Calculated properties

RuAl(110) surface carrying 4.0 adsorbed oxygen atoms per nm², with no adsorbates beforehand, 1.00 nm² cell / r2SCAN+rVV10 (remark: a rebuilt layer, which a real surface needn't reach; from a provisional projection; r2SCAN+rVV10's magnetism here may be an artefact) / mean ICOHP per O-Al bond, added O with 3 Al neighbors: -5.17 eV / ICOBI bond index of the O–Al bonds, averaged over added O with Al coordination number 3: 0.51